1. Sr₂CoReO₆ (space group P2₁/c), (0 1 0) surface plane, 8.3 Å thick: DFT-PBEsol (remark: not the ground state; doubtful) work function 4.25 eV
2. TiGeO₄ (space group C2/m), (1 1 0) surface plane, 10.5 Å thick: DFT-HSE06 E_vac − E_CBM 4.19 eV
3. Ga₂Al₃BAs₆ (space group Pm), In atom occupying a Ga lattice site (InGa) (site 2 of 2), substitution level 1/4: DFT-HSE06 computed widest gap in the density of states around EF 1.172 eV, computed occupied-unoccupied gap 1.172 eV
4. CrRu (space group Pm3̄m): r²SCAN-L atomic volume 13.3 A^3/atom
5. SrCaNI (space group R3m), neutral missing Sr atom (VSr), supercell of 28 atoms: r²SCAN+rVV10 net magnetic moment of the simulation cell (spin only) 2 μ_B, highest spin magnetic moment among all atomic sites 0.579 μ_B
6. Mg4YPt2 (space group P42/mnm), In substituting for Mg, 1 in 32: DFT-HSE06 electronic density of states near the Fermi level (within about 0.4 eV) 0.422 states/eV per atom
7. TiZr₂TaSe₈ (space group P2/m): HSE06+D3(BJ) electronic density of states near the Fermi level (within about 0.4 eV) 0.257 states/eV per atom
8. Nb₆AsPS₁₂ (space group Pm): DFT-PBEsol enthalpy of formation -0.83 eV per atom
9. HfZr4C2N3 (space group I4mm): DFT-HSE06 electronic density of states near the Fermi level (within about 0.4 eV) 0.214 states/eV per atom
10. Sc₃Ir₂Ga₃ (space group P31m), Hf atom occupying a Sc lattice site (HfSc), substitution level 1/9: DFT-HSE06 electronic density of states near the Fermi level (within about 0.4 eV) 0.480 states/eV per atom
11. Tl₄ZrTe₄ (space group C2/m), (1 1 0) surface plane, 16.2 Å thick: r²SCAN+rVV10 valence band maximum below the vacuum level 4.67 eV
12. CeC₃O₆H₃ (space group R3m), neutral missing O atom (VO) (3-fold site), 26-atom supercell, referenced to the pure elements: MACE-MPA-0 (machine-learned potential) defect formation energy 5.05 eV
13. Ni₅Ge (space group Cmmm): DFT-PBEsol enthalpy of formation -0.20 eV per atom
14. La2In (space group Pnma), (001) surface, 9.8 Å film: TM work function 3.24 eV
15. NaLiRa₂Ag₂As₄ (space group C222): LAK (remark: doubtful: it includes the strain energy of another functional's geometry) excess enthalpy over a mechanical mixture of I4̄m2 LiRaAgAs₂ and I4̄m2 NaRaAgAs₂ 1.342 meV per atom
16. Zn₂AlNO₂ (space group Cmc2₁), (1 0 0) surface plane, 9.5 Å thick: TM valence band maximum below the vacuum level 5.58 eV